DFT results

- AlH(CH3) adsorbed on Al-terminated RuAl(100) precovered with 1.9 chd per nm², 1.61 nm² cell, chd: 1,3-cyclohexadiene: rev-vdW-DF2 shortest Al-Ru distance (adsorbate Al, surface Ru) 2.54 angstrom, shortest bond from adsorbate Al to surface Al 2.57 angstrom, shortest H-Al distance (adsorbate H, surface Al) 1.78 angstrom, d(Al–C) in the adsorbate 1.98 angstrom, d(C–H) in the adsorbate 1.10 angstrom, d(Al–H) in the adsorbate 1.76 angstrom